Within GGA-PBEsol, GaAlP$_{2}$ (space group #166) ((0001) biaxial strain, ε$_{∥}$ = +3%, ε$_{⊥}$ = 0) is found to have a mean distance to the nearest neighbour of 2.331 Å, a shortest distance from Al to its first shell of neighbours of 2.432 Å and a longest distance from Al to its first shell of neighbours of 2.616 Å.
LaScCo$_{4}$Ni$_{2}$C$_{2}$ (space group #139) was studied in PET-OMat-S (machine-learned potential) (remark: doubtful: the cell and its end members may not have kept one structure), where its energy of mixing from ScCo2NiC and LaCo2NiC in the P4/mmm structure equals 15.60 meV/atom.
Pt$_{5}$Al (space group #65) was studied in GGA-PBEsol, where its lowest optical phonon at the zone centre (negative if imaginary) equals 90.65 cm⁻¹.
Within optB86b-vdW, GeBi$_{4}$Te$_{7}$ (space group #164) (-2.4% [11$\bar{2}$0] uniaxial strain) is found to have a volume of 33.0 Å³/atom.
Within MACE-MPA-0 (machine-learned potential), Ni7Au (space group Fm-3m) is found to have a longitudinal speed of sound in a polycrystal of 5.335 km/s, a transverse speed of sound in a polycrystal of 2.812 km/s and an elastic Debye temperature of 410.9 K.
fluorite-type PtIn$_{2}$ (-2.4% (111) biaxial strain) was studied in HSE (remark: without LO-TO splitting), where its highest zone-center phonon equals 149 cm-1.
Within r²SCAN, HfZrPt2Ga4 (space group Amm2) (at 12 GPa) is found to have a density of states within about 0.2 eV of the Fermi level of 0.308 states/eV per atom.
Within GGA-PBEsol, Y4Se3S3 (space group Pmc21) is found to have a volume of 22.3 Å³/atom.